Computed values

According to r2SCAN+rVV10, the reaction Y-O + H2 → Y-H + H-O of one molecule with one Y-O bond in non-crystalline Y<sub>2</sub>O<sub>3</sub> (one typical site: 2.49 Å bond, attacked Y with 5 O neighbors, leaving O with 4 Y neighbors, angles to the bond 102°, 114° and 115°) (remark: this method missed its lab check on reaction energies; a learned potential made the glass; other bonds change too; the search is unsure in glasses with a metal; the molecule falls apart with no barrier) has a reaction Gibbs energy at 25 °C and 1 bar partial pressure of each gas of 1.33 eV, a reaction Gibbs energy at 400 °C and 1 bar partial pressure of each gas of 1.83 eV and a reaction Gibbs energy at 900 °C and 1 bar partial pressure of each gas of 2.49 eV.
According to RPBE//r2SCAN+rVV10, the etch step *WOCl2 + *Cl → WOCl3(g) (the W is an adatom, and takes Cl from the terrace) on W(110) at a terrace loading of 5.3 Cl/nm² (1.13 nm² surface cell) (remark: not checked against measurements) has a reaction energy to the adsorbed products, before desorption of -0.03 eV.
According to DFT-PBEsol, substitutional chromium in germanium-I (charge q = 0, 2S = 2) (remark: from a small supercell, whose images affect the defect strongly; the host's gap nearly or wholly closes in this functional; sensitive to a small gap between the defect's levels) has an isotropic on-site force constant of Cr of 10.5 eV/Å².
At the DFT-r2SCAN level, an O vacancy capturing one H in amorphous In-W-O (In:W = 5:1) (remark: a learned potential made the glass; not checked against measurements) shows a standard deviation over sites of the reaction energy per H for filling the vacancy from H<sub>2</sub> gas, charge state 0 empty and +1 filled, Fermi level at the CBM of 1.10 eV.